DFT results

As measured, SnO2 (rutile, P42/mnm) has a formation enthalpy of -138.8 kcal/mol. Within PBE, alpha-PbO2-type SnO2 is found to have a formation energy from the elements of -1.59 eV/atom.